Simulation summary

## trigonal Sn4PtS10 (#164), neutral tin vacancy (site 1 of 2), 45-atom cell, chemical potentials of the pure elements
rVV10 results
remark: doubtful
formation energy: 5.03 eV

## tetragonal HfZrPtAu (#99)
r²SCAN+SOC results
volume per atom: 19.0 Å3/atom